## clean Si(001)-2×1, band of the Si-H stretch of SiH2 bonded to two Si (2 modes per cell) at the reacting site after the step Si2H6(g) → Si2H5* + H* (at the two atoms of one dimer (bare Si and bare Si)), 2.4 nm² cell
GGA-PBEsol results
remark: not checked against measurements; the product may have lower forms
infrared intensity (per cell, field normal to the surface): 34 km/mol

## α-cristobalite SiO2(101) surface with 4.9 single silanol groups per nm², band of the skeletal bend at Mo bonded to three N and O (mixed with the skeletal bend at C bonded to three C and N; the lower in wavenumber of 2 such; 2 modes per cell) at the reacting site after the step O-H* + Mo(NtBu)2(NMe2)2 → O-Mo(NtBu)2(NMe2)* + HNMe2, 1.6 nm² cell
rev-vdW-DF2 results
remark: not checked against measurements; the product may have lower forms; less sure, as it couples to atoms that were held
infrared intensity (per cell, field normal to the surface): 11 km/mol